We ran r²SCAN with a full core hole on an O atom (neighbours Ga at 1.90 Å (which has 4 O), Ga at 2.06 Å (5 O), In at 2.17 Å (5 O), In at 2.27 Å (5 O); 3.26 Å from the defect) at an O vacancy (charge +2; the missing O was bonded to 1 In, 1 Ga and 2 Zn; nearest metals Zn at 2.1 Å, Zn at 2.2 Å, Ga at 2.2 Å, In at 2.3 Å and Ga at 2.9 Å) in amorphous InGaZnO4 (cooled at 3 K/ps) (remark: such values missed their lab check; a learned potential made the glass) and found that its O K-edge absorption onset shift relative to the same atom without the defect is 0.48 eV and its E_centroid(with defect) − E_centroid(without defect) for the same atom's O K-edge absorption is 0.16 eV.
We ran RPBE on a Si dangling bond (backed by two Si and one Ge, a model of the Pb1 centre) near the interface of SiO2 on Si0.75Ge0.25(001) strained to Si (1.0 Å into the Si0.75Ge0.25 from interface 1, total charge 0, reaction: Si-H + HF → Si-F + H2) (remark: one path at one site in one model; the products have a lower arrangement; not checked against measurements) and found that its final-state energy relative to the isolated neutral passivated site and gas-phase HF is 0.60 eV.
We ran HSE06 ΔSCF on r²SCAN geometries on C on O's site next to N on O's site in HfZrO4 (space group Pc) (polar orthorhombic phase, Hf and Zr in alternate (001) planes, charge +1, on the O site with 2 Hf at 2.12 to 2.24 Å and 2 Zr at 2.15 to 2.26 Å and the O site with 2 Hf at 2.13 to 2.25 Å and 2 Zr at 2.13 to 2.26 Å, atom: N with 1 C at 1.32 Å, 2 Zr at 2.17 to 2.22 Å and 2 Hf at 2.39 to 2.71 Å, part of the defect) (remark: such values missed their lab check) and found that its N 1s XPS chemical shift vs. N on the O site (q = -1) is 2.89 eV.
We ran rev-vdW-DF2 on gaseous Al(C14H22N5)(Me)2 (C14H22N5 has SMILES Cc1cc(C)n(CC[N-]CCn2nc(C)cc2C)n1) (from the crystal with space group P21/c, 4 formula units per primitive cell) and found that its net dipole moment is 3.89 D, its mean bond length ⟨d(Al–N)⟩ is 1.935 Å and its mean bond length ⟨d(Al–C)⟩ is 1.984 Å.
When titanium mononitride (space group No. 225) (hydrostatic tensile loading) is calculated with DFT-r2SCAN (remark: run without spin, though a magnetic state lies lower at the highest stress; past the first instability in r2SCAN), the strain energy at 6% mean linear strain is 235.9 meV atom⁻¹, the strain energy at 8% mean linear strain is 394.4 meV atom⁻¹, the strain energy at 10% mean linear strain is 580.5 meV atom⁻¹, the strain energy at 12% mean linear strain is 788.4 meV atom⁻¹, the strain energy at 14% mean linear strain is 1013.1 meV atom⁻¹ and the strain energy at 16% mean linear strain is 1250.3 meV atom⁻¹.
We ran ωB97M-V//ωB97X-D3(BJ) on gaseous MoS⁻ (sextet, anion of: molybdenum monosulfide) (remark: the quartet is spin-contaminated, so the true gap may differ much) and found that its ΔEel(sextet → quartet) is 0.32 eV.
When the TS3 structure on the In–As cleavage pathway of InCl2(H2O)-AsH2 (a molecular model of InAs) reacting with HBr in water (3 further explicit waters, etchant at 1 mol/L, its parts already together, a path on which the metal first binds the new group; at this point: In-As breaks) is calculated with ωB97M-V/SMD//B3LYP-D4, the In-As Wiberg bond order (bond to the leaving group) is 0.09, the IAO charge on the central In atom is 1.13 e and the IAO partial charge of the leaving arsenic atom is 0.13 e.
When the gas-phase dissociation MgCl(NEt2) → MgCl + NEt2 is calculated with ωB97M-V//ωB97X-D3(BJ) (remark: not checked against measurements), the dissociation energy at 0 K is 3.05 eV.
We ran DFT-PBEsol on Be-doped polar orthorhombic Hf0.5Zr0.5O2 (Pca2₁) with Be on 9.38% of cation sites and charge-compensating vacancies on 4.69% of O sites (stress-free, Zr15Hf14Be3O61 SQS supercell, one configuration) (remark: not checked against measurements) and found that its lattice parameter a is 5.223 Å, its cell length b is 5.003 Å and its lattice parameter c is 5.069 Å.
When the reaction Mo(cyclo[C(CHCH3)CHCHCHCHCH])(PhEt)* → Mo(PhEt)* + cyclo[C(CHCH3)CHCHCHCHCH]* on Mo(111) (PhEt: ethylbenzene) is calculated with r²SCAN+rVV10//rev-vdW-DF2 (remark: this method puts whole depositions too far uphill), the ΔrE for separately adsorbed species is -0.33 eV.
When (cyclopentadienyl)tris(dimethylamido)hafnium adsorbed on a full inhibitor layer of acetic acid (bound by AcOH + OH* → C2H3O2* + H2O; 3.4 per nm²) on OH-terminated amorphous SiO2 (4.1 OH nm⁻²) (cell footprint 1.45 nm², gas pressure set to 10 Pa) is calculated with transition-state theory on HSE06-D3(BJ)//r²SCAN+rVV10 (remark: not checked against measurements; one patch of a glass that a learned potential made; the slab has a lower form; with estimated vibrations), the log10(θ) at adsorption-desorption equilibrium for the intact molecule, 250 °C, reactions ignored is -8.2.
We ran DFT-r2SCAN on antipolar orthorhombic (Pbca) Hf0.5Zr0.5O2 with Y on 6.25% of the cation sites, Sc on 6.25% of the cation sites and compensating vacancies on 3.12% of the O sites (stress-free, one quasi-random Hf14Zr14Y2Sc2O62 cell) (remark: not checked against measurements) and found that its pseudocubic lattice parameter, shortest axis is 5.067 Å, its second-longest pseudocubic lattice parameter is 5.109 Å and its longest pseudocubic axis is 5.236 Å.
We ran DFT-r2SCAN on an O atom (bonded to 1 Ga and 2 Zn; 3.70 Å from the defect) at an O vacancy (charge 0; the missing O was bonded to 2 Ga and 1 Zn; nearest metals Ga at 1.5 Å, Ga at 1.8 Å, Ga at 3.2 Å, Zn at 3.3 Å and Zn at 3.4 Å) in amorphous In-Ga-Zn oxide (In:Ga:Zn = 1:1:2) (remark: such values missed their lab check; a learned potential made the glass; includes a lasting rearrangement of the glass) and found that its ¹⁷O quadrupolar coupling constant C_Q is 5.28 MHz and its EFG asymmetry parameter η is 0.52.
We ran r²SCAN + harmonic transition-state theory on a regular Si-N bond near the interface of Si3N4 on the polar faces of GaN (1.1 Å into the amorphous Si3N4 from interface 2, the N face, (000-1), of GaN against Si3N4, total charge 0, reaction: Si-N + H2O → Si-OH + H-N) (remark: one path at one site in one model; the bonds that change differ from those named; an end point may not be fully relaxed; may include a change elsewhere in the stack; more than one step, with one saddle converged; only H's modes are counted, with one too many at the saddle; no tunnelling; not checked against measurements) and found that its forward kinetic isotope effect, kH/kD, at 125 °C is 1.0 and its forward kinetic isotope effect, kH/kD, at 400 °C is 1.0.
When Rh(CH3NC(CH3)NCH2)/Rh(111) is calculated with rev-vdW-DF2, the shortest bond between an Rh atom of the adsorbate and an Rh atom of the surface is 2.50 Å, the shortest adsorbate-to-substrate C–Rh bond distance is 2.07 Å, the shortest adsorbate-to-substrate N–Rh bond distance is 2.10 Å, the maximum C–N bond distance in the adsorbate is 1.47 Å, the r(Rh–C) within the adsorbate is 2.10 Å and the internal C-C bond length of the adsorbate is 1.51 Å.
We ran transition-state theory with Eckart tunneling on PW6B95-D3(BJ)//ωB97X-D3(BJ) on the abstraction Al(CH3)2Cl(g) + CH3(g) → Al(CH2)(CH3)Cl(g) + CH4(g) and found that its log₁₀ of the rate coefficient in cm³ molecule⁻¹ s⁻¹ at 100 °C in the high-pressure limit is -17.3, its log₁₀ of the rate coefficient in cm³ molecule⁻¹ s⁻¹ at 200 °C in the high-pressure limit is -16.5, its log₁₀ of the rate coefficient in cm³ molecule⁻¹ s⁻¹ at 300 °C in the high-pressure limit is -15.9 and its log₁₀ of the rate coefficient in cm³ molecule⁻¹ s⁻¹ at 400 °C in the high-pressure limit is -15.4.
We ran DFT-r2SCAN on Cl_O in amorphous In-Zn oxide (In:Zn = 1:3) (on the site of a host O formerly bound to Zn (1.92 Å), Zn (1.96 Å), Zn (1.99 Å) and Zn (2.02 Å)) (remark: a learned potential made the glass; not checked against measurements; one site in one model; includes a lasting rearrangement of the glass) and found that its reaction energy for filling the oxygen vacancy with ½Cl2 (charge state 0 → +1, Fermi level at the CBM, negative if favorable) is -2.99 eV and its reaction energy for filling the oxygen vacancy with ½Cl2 (charge state +2 → +1, Fermi level at the CBM, negative if favorable) is -1.89 eV.
When gaseous HfF4(NMe3) (name: tetrafluoro(trimethylamine)hafnium) is calculated with B2GP-PLYP-D3(BJ)//ωB97X-D3(BJ) (remark: not checked against measurements; the ion is at best metastable; a dipole-bound anion wouldn't show in this basis), the adiabatic electron affinity is -0.42 eV.
When Sc_Al–V_N pair at the 180° (10-10) DW in wurtzite-phase AlN (zigzag inversion domain boundary (IDB*), charge state q = +1, defect at fractional coordinates (0.333, 0.667, 0) and (0.667, 0.333, 0) of the non-polar parent cell, one defect per 93 Å² of wall, planar wall motion) is calculated with r²SCAN on r²SCAN+rVV10 geometries (remark: not checked against measurements), the energy barrier for moving the defect-free domain wall over the same wall area is 3.110 eV.
When a surface Ti atom (bonded to H and 8 Si, and to C of the adsorbate; 0.1 Å above the adsorbate-free surface's top heavy atom) beside intact adsorbed InMe3 on pristine C54 TiSi2(001) (adsorbate coverage of 0.64 per nm²) is calculated with r²SCAN+rVV10 (remark: the thin slab distorts; the surface is metastable, as it has a lower form; at best metastable, as a reacted form is lower), the Ti–H bond length is 2.14 Å, the shortest Ti–Si bond length is 2.63 Å, the d_max(Ti–Si) is 2.99 Å and the Ti–C bond length to the adsorbate is 2.29 Å.
We ran B3LYP-D4/C-PCM with 12 explicit outer waters on [Cu(SO3)(H2O)3]⁰(aq) (square pyramidal, doublet, ligand bound by 2 O; ligand, in any protonation state: sulfite) and found that its avg. d(Cu–O_ligand) is 2.018 Å, its average Cu–Ow bond distance is 2.097 Å, its number of H-bonds donated by the solute to the outer waters is 6 and its H-bond count with outer waters (solute as acceptor) is 7.
When SrTiO3 (space group Pm-3m) (cubic perovskite structure, in tension along [110], other stresses relaxed) is calculated with HSE06 on r²SCAN geometries (remark: the same calculation in r2SCAN missed its lab check; in r2SCAN the structure is unstable, or nearly so, even before it's strained; earlier instabilities weren't tested), the ideal tensile strength estimated at the r2SCAN peak strain is 60.6 GPa.
We ran rev-vdW-DF2//r²SCAN+rVV10 on MeSH adsorbed on bare α-MoO3(010) (not dissociated, surface concentration 0.77E14 cm-2) (remark: not checked against measurements; the gap nearly closes, so it's sensitive to the cell and method) and found that its E_ads (negative for stable adsorption) is -0.30 eV.
We ran HSE06 on r²SCAN geometries on an H atom (neighbours Ga at 1.60 Å (which has 3 O), Ga at 1.97 Å (4 O); nearest O at 2.30 and 2.52 Å) at an O vacancy holding one H (charge 0; as H on metal; the missing O was bonded to 3 Ga; nearest metals Ga at 1.8 Å, Ga at 1.9 Å, Ga at 2.3 Å, Zn at 3.1 Å and Zn at 3.2 Å) in amorphous gallium-zinc oxide (1:1 Ga:Zn) (remark: a learned potential made the glass; this form is never the stable one in HSE06) and found that its atomic s spin population ρs in the PAW sphere is 0.001 electrons.